Simulation summary

Calculations on Mg₆Zr₂Zn (I4/mmm) (spin-orbit: if heavy) with anisotropic Eliashberg theory in r2SCAN yield an anisotropic Eliashberg Tc (r2SCAN, with any spin-orbit correction) of 1.6 K.
Calculations on VAsO₃ (R-3) (temperature: 300) with r2SCAN+rVV10 (remark: without scattering by spins) yield an isotropic average of the lattice thermal conductivity tensor at room temperature without isotopic disorder (phonon Boltzmann equation, r2SCAN meta-GGA) of 25.00 W/mK.
Calculations on the ZrPt₃(10-11) surface (R-3m) with r2SCAN+rVV10 yield a surface energy of 2.50 J/m².
With r2SCAN+rVV10, we obtain for the AlGe₈As(0001) surface (R3m) (remark: may be polar) a surface energy of 1.32 J/m².
With HSE06 hybrid DFT, we obtain for Ca₂OBr₂ (Ibam) (carriers: electrons) a me* (HSE06, lightest direction) of 0.31 m_0, a largest principal electron effective mass (HSE06) of 0.39 m_0, an assured conduction-band density of states effective mass at the HSE06 level of 0.35 m_0, a HSE06 Fermi surface complexity factor for electrons of 1, an assured Fermi surface complexity factor for electrons from HSE06 of 1 and a min[E_CB2(k) − E_CB1(k)] for k near the CBM (HSE06) of 1.45 eV.
Calculations on InSn2As2 (R-3m) with vdW-DF3-opt2 yield a magnetization M of 0.00 μB per atom.
With r2SCAN+U, we obtain for NiPd3O6 (Pmc21) a magnetization M of 0.20 μB per atom.
With r2SCAN meta-GGA, we obtain for Na₃Li₉Ag₆BiSb₅ (P-4m2) a magnetization M of 0.00 μB per atom.
With r2SCAN+U, we obtain for PbCoGeO₄ (P2₁) (temperature: 300) a 4-phonon to total scattering rate ratio τ_4ph⁻¹/τ_tot⁻¹ for heat-carrying modes (phonon BTE, r2SCAN+U, 300 K) of 19.6 % and a thermal-conductivity-weighted median phonon mean free path Λ50 at room temperature (Boltzmann transport, r2SCAN with Hubbard U) of 19.7 nm.
Calculations on MgSc₃N₄ (Pm-3m) with r2SCAN meta-GGA yield a shear modulus of 121 GPa and a Young's modulus of 301 GPa.
Calculations on Ag₂BiNi₂(AsO₄)₃ (I4₁/acd) (temperature: 300) with Boltzmann equation in r2SCAN+U (remark: without scattering by spins) yield an average lattice thermal conductivity at room temperature from the Boltzmann transport equation with r2SCAN+U of 1.66 W/mK, a smallest principal value of the lattice thermal conductivity tensor at room temperature from the Boltzmann transport equation with r²SCAN+U of 1.54 W/mK and a ratio of κph along the most conductive direction to that along the least conductive (300 K, Boltzmann equation, r²SCAN+U) of 1.12.
With r2SCANh, we obtain for SrHgTi2O6 (P42mc) (remark: without LO-TO splitting) an ω_max(Γ) of 798 cm-1.
Calculations on CuHgCdInS₄ (I-4) with HSE06 hybrid DFT yield a calculated VBM–CBM gap of 1.07 eV.
Calculations on Hg₃Ta₄O₁₂ (R3m) with HSE06 hybrid DFT yield a calculated minimum direct band gap of 2.76 eV.
With r2SCAN meta-GGA, we obtain for ZnAlNOF₆ (Pnma) an incompressibility of 28 GPa.
With G₀W₀@r2SCAN, we obtain for Ba₂PbSbO₆ (R-3) a G0W0/r2SCAN relative band narrowing at EF of -9 %, a G0W0 occupied bandwidth (r2SCAN starting point) of 11.61 eV and a quasiparticle residue ZF at the Fermi surface in G₀W₀ starting from r2SCAN of 0.65.